{"compound": "Al1 In3 O6", "space_group": "Imm2, no. 44", "method": "DFT-PBEsol", "remark": "doubtful: the cell and its end members may not have kept one structure", "energy of mixing from Al2O3 and In2O3 in the P63/mmc structure [meV/atom]": 147.0}